KSbI₄ (C2/m) | r²SCAN shifted to the HSE06 gap with spin–orbit coupling | theoretical offset of the absorption onset above the band gap 0.16 eV | direct absorption edge (α = 10 μm⁻¹) 2.68 eV | direct absorption coefficient at 589 nm 2.4 per μm | photovoltaic efficiency limit of a 0.5 μm film from direct optical transitions 21.6 %
Ba₃Fe₂O₈ (C2/m) | r²SCAN+U shifted to the HSE06 gap | theoretical offset of the absorption onset above the band gap 0.30 eV | direct absorption edge (α = 10 μm⁻¹) 1.95 eV | direct absorption coefficient at 589 nm 19 per μm | photovoltaic efficiency limit of a 0.5 μm film from direct optical transitions 18.7 %
CsBiSeS (R3m) | r²SCAN+rVV10 shifted to the HSE06 gap | theoretical offset of the absorption onset above the band gap 0.63 eV | direct absorption edge (α = 10 μm⁻¹) 2.69 eV | direct absorption coefficient at 589 nm 0.00 per μm | photovoltaic efficiency limit of a 0.5 μm film from direct optical transitions 10.6 %
Na₃Mn₂TaSe₆ (C2/m) | r²SCAN shifted to the HSE06 gap | theoretical offset of the absorption onset above the band gap 0.09 eV | direct absorption edge (α = 10 μm⁻¹) 1.54 eV | direct absorption coefficient at 589 nm 21 per μm | photovoltaic efficiency limit of a 0.5 μm film from direct optical transitions 30.3 %
TlI₃ (Pnma) | r²SCAN+rVV10 shifted to the HSE06 gap | theoretical offset of the absorption onset above the band gap 0.12 eV | direct absorption edge (α = 10 μm⁻¹) 2.58 eV | direct absorption coefficient at 589 nm 0.00 per μm | photovoltaic efficiency limit of a 0.5 μm film from direct optical transitions 15.2 %
NiGa₂S₄ (C2) | r²SCAN shifted to the HSE06 gap | theoretical offset of the absorption onset above the band gap 0.56 eV | direct absorption edge (α = 10 μm⁻¹) 2.93 eV | direct absorption coefficient at 589 nm 0.00 per μm | photovoltaic efficiency limit of a 0.5 μm film from direct optical transitions 9.1 %
K₂Ag₂HfTe₄ (C222) | r²SCAN+rVV10 shifted to the HSE06 gap | theoretical offset of the absorption onset above the band gap 0.50 eV | direct absorption edge (α = 10 μm⁻¹) 2.89 eV | direct absorption coefficient at 589 nm 0.00 per μm | photovoltaic efficiency limit of a 0.5 μm film from direct optical transitions 12.3 %
SrSc(PO₄)₂ (C2/m) | r²SCAN shifted to the HSE06 gap | theoretical offset of the absorption onset above the band gap 0.46 eV | direct absorption edge (α = 10 μm⁻¹) 2.61 eV | direct absorption coefficient at 589 nm 0.00 per μm | photovoltaic efficiency limit of a 0.5 μm film from direct optical transitions 10.9 %